With PBEsol, at 300 K with vibrations, we obtain for quaternary Heusler MnCoNiSn a vibrationally corrected PBEsol equilibrium volume at 300 K of 13.24 Å^3/atom.